First-principles data

KCoO2 [P41212, No. 92]
functional: r2SCAN+U
D_calc: 3.53 g/cc
experiment: KCoO2 (tetragonal, P4/nmm): density 3.65 g/cm³ (powder, directly measured, not X-ray density)

LiMo2SbO8 [C2/c, No. 15]
functional: r2SCAN meta-GGA
calculated minimum direct energy gap: 2.11 eV

OsSbS [P21/c, No. 14]
functional: DFT (PBE)
magnetic moment per atom: 0.00 μB per atom

uranium trioxide [Pm-3n, No. 223]
functional: r2SCAN+U
remark: the magnetic order is undecided
magnetic moment per atom: 0.00 μB per atom

LaAsSe [Pnma]
functional: DFT (PBE)
E_form: -1.55 eV/atom

GdCuAs2 [P21/m]
functional: r2SCAN meta-GGA
magnetic moment per atom: 0.00 μB per atom

Sr3I2Cl4 [R-3m, No. 166]
functional: r2SCAN+rVV10
calculated energy band gap: 4.74 eV

double perovskite K2AgSbCl6
functional: HSE06 hybrid DFT
calculated energy band gap: 2.08 eV

OsAsP [Pmn21, No. 31]
functional: r2SCAN meta-GGA
E_form: -0.44 eV/atom

Ta3VOs2Ge3 [Ima2, No. 46]
functional: r2SCAN meta-GGA
magnetic moment per atom: 0.00 μB per atom

MoP2O8 [C2]
functional: r2SCAN+U
D_calc: 3.42 g/cc
formation energy with respect to competing phases: 11 meV/atom

MnVF6 [R-3, No. 148]
functional: r2SCANh
maximum local magnetic moment: 4.20 μ_B
μ0M: 0.00 T
energy of the lowest non-ferromagnetic order relative to the ferromagnetic state: -2 meV per magnetic atom

IrPtSi [F-43m]
functional: DFT (PBE)
calculated energy band gap: 0.00 eV

PtAu5In2 [Pmm2]
functional: r2SCAN meta-GGA
mean atomic volume: 18.0 Å³ per atom

K2BaSnTe4 [I-42m, No. 121]
functional: r2SCAN meta-GGA
E_form: -1.16 eV/atom

LiIr2Ga4 [P4/mmm, No. 123]
functional: r2SCAN meta-GGA
mean atomic volume: 15.1 Å³ per atom